Simulation summary

GGA-PBEsol predicts that the point defect N_O (next to 3 Ir) in WIr3O8 (tungsten iridium oxide) in R-3 (12.5% N-doped) has a density of states within about 0.4 eV of the Fermi level of 0.258 states/eV per atom.

GGA-PBEsol predicts that the (010) face of intermetallic PdAg2ZnAl4 in Amm2 (t_film = 7.4 Å) has a work function of 4.24 eV.